Computed values

According to rev-vdW-DF2, a layer of atomic N on the Si/Ti-terminated C54-TiSi2(131) surface (axes a < b < c, 5.4 N atoms/nm²) (remark: this method missed its lab check on pure metals) has an average N adsorption energy referenced to gaseous NH3 less 3/2 H2, negative if exothermic of -0.43 eV. At the r²SCAN+rVV10 on rescaled rev-vdW-DF2 geometries level, stepped Mo(321) carrying a layer of N atoms (10.8 N atoms/nm²) (remark: the same calculation in rev-vdW-DF2 missed its lab check on pure metals) shows an average N adsorption energy referenced to gaseous NH3 less 3/2 H2, negative if exothermic of -0.67 eV.